Computed values

Mg2HfPb (P4/mmm) was studied in rev-vdW-DF2, where its calculated bandgap equals 0.00 eV.
Within DFT (r2SCAN), the (110) SrZrPd2 surface (P4/mmm) (9.6 Å thick film) is found to have a specific surface energy of 0.88 J/m2.
Within DFT (r2SCAN), the (010) surface of PtPdTe2Se2 (P21/c) (6.5 Å film) is found to have a specific surface energy of 0.25 J/m2.
LaTiIr2Ga (I-4m2) was studied in PET-OMat-S (machine-learned potential), where its E_f equals -0.79 eV atom⁻¹.
Within SG4, a nickel substitutional on iridium in IrIn6 (P4/mmm) (substitution level 1/4) is found to have an electronic DOS in a window of about ±0.4 eV centered on the Fermi energy of 0.490 states/eV per atom.
Within MACE-MPA-0 (machine-learned potential), Ta2Pd (Fmmm) (remark: without LO-TO splitting) is found to have a highest Γ-point phonon frequency of 142 1/cm.
the (110) Sc5Ir4Pd surface (P4/mmm) (8.9 Å thick film) was studied in DFT (LDA) (remark: doubtful), where its electronic DOS in a window of about ±0.2 eV centered on the Fermi energy equals 0.623 states/eV per atom.
Within rSCAN, a neutral platinum self-interstitial in BaPtAl6 (P4/mmm) (simulation box of 32 atoms) is found to have an electronic DOS in a window of about ±0.4 eV centered on the Fermi energy of 0.281 states/eV per atom.
Within DFT (PBEsol), the (110) surface of SrSnS2 (P21/m) (8.8 Å film) is found to have a mean nearest-neighbour distance of 2.757 Å, a film thickness (nucleus to nucleus) of 5.875 Å and a shortest interatomic contact of 2.548 Å.
Cu4TiTe4 (I-42m) was studied in GAM, where its median ħω of optical transitions equals 2.685 eV.
Within DFT (PBEsol), a neutral molybdenum self-interstitial in Ra2MgMoO6 (Fm-3m) (30-atom supercell, elemental reference states) is found to have a defect formation energy of 7.05 eV.
A selenium substitutional on sulfur in KInS (Cmcm) (substitution level 1/12) was studied in TM (remark: doubtful: it includes the strain energy of another functional's geometry), where its substitution energy E_sub equals 0.25 eV.
Within SOGGA, an iron substitutional on molybdenum (next to 7 Mo, 6 Nb and 1 V) in NbVMo3 (C2/c) (substitution level 1/18) (remark: doubtful: it includes the strain energy of another functional's geometry) is found to have a substitution energy E_sub of 0.66 eV.
the (010) Sr3In4Ga2 surface (C2/m) (7.3 Å thick film) was studied in MACE-MPA-0 (machine-learned potential), where its specific surface energy equals 0.61 J/m2.
the (110) Ru4Ir4Co surface (I4/mmm) (11.3 Å thick film) was studied in DFT (PBEsol), where its electronic DOS in a window of about ±0.2 eV centered on the Fermi energy equals 1.229 states/eV per atom.
A neutral barium vacancy (next to 8 Au and 4 Ge) in Ba2Au3Ge (Pmm2) (24-atom supercell, elemental reference states) was studied in hybrid DFT (HSE06) (remark: doubtful: it includes the strain energy of another functional's geometry), where its defect formation energy equals 3.01 eV.